First-principles data

Al3Ga2IrSc3 [P-62m] by PET-OMat-S (machine-learned potential) -> minimum optical phonon frequency ω_min at the Γ point (imaginary modes negative) 120.2 cm^-1